Computed values

According to B3LYP, C5H12Cl2N2Pd [P212121] (at 4.5 GPa) has a theoretical direct band gap of 4.055 eV.

At the DFT-PBEsol level, Sc3Ir2Mg3 [P-62m] shows a D(E) averaged from about 0.2 eV below to about 0.2 eV above EF of 0.694 states/eV per atom, a Voigt–Reuss–Hill shear modulus of 33.28 GPa, an E_VRH of 89.05 GPa, a stiffness matrix element C11 of 133.8 GPa, a stiffness matrix element C12 of 77.35 GPa and a stiffness matrix element C13 of 68.47 GPa.

According to DFT-r2SCAN, hexagonal Al1 Co1 Mg2 [No. 194] has a stiffness matrix element C33 of 87.08 GPa, a stiffness matrix element C44 of 51.57 GPa, a Poisson's ratio (Voigt–Reuss–Hill average) of 0.288, a longitudinal wave speed cL in a polycrystal of 6.159 km s⁻¹, a polycrystalline transverse sound velocity of 3.361 km s⁻¹ and an elastic-constant Debye temperature TD of 438.2 K.

At the rev-vdW-DF2 level, tetragonal Al4 Hf1 Pd5 [No. 123] shows a D(E) averaged from about 0.2 eV below to about 0.2 eV above EF of 0.502 states/eV per atom.

According to DFT-r2SCAN, Y3AlO6 [R3] (remark: doubtful) has a direction-averaged hole mass mh (harmonic mean) of 2.239 m_0.

At the MACE-MPA-0+D3(BJ) (machine-learned potential) level, trigonal Cd2 Mg3 Se6 Zn1 [No. 156] shows a lowest ω_opt(Γ) (< 0 if imaginary) of 21.87 cm-1.

At the LAK level, hexagonal Lu2 S1 Te1 [No. 194] shows a D(E) averaged from about 0.2 eV below to about 0.2 eV above EF of 0.223 states/eV per atom.

According to PET-MAD-S 1.6 (machine-learned potential), monoclinic As2 Ga5 N2 Sb1 [No. 8] has an incompressibility of 88 GPa.

At the EAM (force field) level, CoPtFe6 [P-6m2] (remark: not the ground state) shows an incompressibility of 148 GPa.

According to vdW-DF-C09, orthorhombic Ir1 V5 [No. 65] (P = 8 GPa) has a D(E) averaged from about 0.2 eV below to about 0.2 eV above EF of 0.754 states/eV per atom.

At the DFT-PBEsol level, PuAl3 [Pm-3m] (+3% biaxial strain in the (001) plane) (remark: doubtful: the result may have an error that comes from the set-up or the analysis) shows a maximum local spin moment of 4.877 μ_B.

According to PBEsol+DMFT, tetragonal Nb1 Si2 Ta1 Y2 [No. 115] has a highest long-lived on-site d-electron moment in the paramagnetic (PM) phase of 0.049 μ_B, a largest instantaneous d-shell magnetic moment of 1.711 μ_B and a quasiparticle mass renormalization of 1.015.

According to r²SCAN+D3(BJ), triclinic C10H24Cu2N4O8 [No. 2] (P = 1 GPa) (remark: not the ground state) has an a of 5.980 Å, a density of 1.998 g/cm³, a mean nearest-neighbour (NN) spacing of 1.180 Å, a minimum first-shell coordination distance d_min of H of 1.085 Å, a longest H–X distance (X = first-shell neighbor) of 1.097 Å and a ΔV/V of -4.975 %.

According to BEEF-vdW, rhombohedral Co5 Cu3 [No. 166] ((0001)-plane biaxial strain: +1.5%) has a D(E) averaged from about 0.2 eV below to about 0.2 eV above EF of 1.091 states/eV per atom, a spin polarization around the Fermi energy of -74.26 % and a maximum local spin moment of 1.660 μ_B.

At the DFT-r2SCAN level, trigonal Hf3 N6 Nb1 Zr2 [No. 156] shows a D(E) averaged from about 0.4 eV below to about 0.4 eV above EF of 0.272 states/eV per atom, a Voigt–Reuss–Hill shear modulus of 167.3 GPa, an E_VRH of 417.9 GPa, a stiffness matrix element C11 of 538.3 GPa, a stiffness matrix element C12 of 151.9 GPa and a stiffness matrix element C13 of 137.6 GPa.

At the DFT-HSE06 level, monoclinic Cl1 F4 Ge2 I1 K2 [No. 6] (remark: doubtful: it includes the strain energy of another functional's geometry) shows an enthalpy of formation of -2.05 eV per atom.

According to N12, In6PBi2Sb3 [Cm] has an enthalpy of formation of 0.02 eV per atom.

According to BEEF-vdW, orthorhombic Sb4 Ti1 [No. 72] has a D(E) averaged from about 0.4 eV below to about 0.4 eV above EF of 0.614 states/eV per atom.

At the SevenNet-0 (machine-learned potential) level, trigonal F6 Pt1 Zn1 [No. 163] shows a stiffness matrix element C44 of 28.77 GPa, a Poisson's ratio (Voigt–Reuss–Hill average) of 0.280, a longitudinal wave speed cL in a polycrystal of 3.370 km s⁻¹, a polycrystalline transverse sound velocity of 1.863 km s⁻¹ and an elastic-constant Debye temperature TD of 263.5 K.

At the DFT-PBEsol level, BeHgZn3S5 [Imm2] (remark: without LO-TO splitting) shows an ω_max(Γ) of 545 cm-1.

According to r²SCAN+D3(BJ), rhombohedral Ag1 Al1 F6 [No. 148] (-3% axial strain in the [0001] direction) (remark: doubtful: the average over energy may be far from the value at the Fermi level itself, and can even change the other way) has a D(E) averaged from about 0.2 eV below to about 0.2 eV above EF of 1.334 states/eV per atom.

According to DFT (LDA), trigonal Cr1 Mo2 S2 Se4 [No. 156] (remark: not the ground state; doubtful) has a theoretical energy gap of 0.00 eV.

According to DFT-r2SCAN, rhombohedral Co1 Cu1 Sn6 [No. 148] has a lowest ω_opt(Γ) (< 0 if imaginary) of 16.43 cm-1.

According to DFT-r2SCAN, orthorhombic Al4 Co4 Ta1 Ti3 [No. 25] ((001)-plane biaxial strain: +0.5%) has a longest Ta–X distance (X = first-shell neighbor) of 2.832 Å and a strain component in the direction normal to (001) of -0.559 %.

According to SevenNet-l3i5 (machine-learned potential), cubic MnAl (manganese aluminum) [No. 221] ((110)-plane biaxial strain: -0.5%) has a cell volume per atom of 12.7 A^3/atom.

At the HSEsol level, monoclinic Co2 Fe3 Mn6 Ni1 [No. 8] ((001)-plane biaxial strain: +1%) shows a theoretical energy gap of 0.00 eV.

According to DFT-r2SCAN, orthorhombic Bi1 Cd2 Cs4 Mg2 Sb3 [No. 42] (P = 1.5 GPa) has a cell volume per atom of 35.0 A^3/atom.

According to DFT-r2SCAN, cubic Fe1 Ge1 Ru1 Ti1 [No. 216] (remark: doubtful) has a conduction-band effective mass of 1.28 m_0.

According to HSEsol, monoclinic C7H3F2As [No. 11] has a theoretical energy gap of 2.91 eV.

According to vdW-DF3-opt2, rhombohedral Ag1 Sb1 Sn2 [No. 166] ((0001)-plane biaxial strain: -0.5%) has a theoretical energy gap of 0.00 eV.

At the DFT-PBEsol level, Cu7Si2 [P-3m1] (at 12 GPa) shows a cell volume per atom of 11.0 A^3/atom.

At the DFT-PBEsol level, monoclinic Au1 Fe1 Sb4 [No. 10] ((001)-plane biaxial strain: +1.5%) shows a D(E) averaged from about 0.2 eV below to about 0.2 eV above EF of 0.535 states/eV per atom, a strain energy of 5.694 meV per atom and a mean in-plane stress σ∥ (positive = tensile) of 2.636 GPa.